At the PBEsol level, Si: the Si(001) surface with 1 B, 1 C, 1 Si and 1 H added, structure d01f06 shows an energy relative to the initial configuration of -0.13 eV.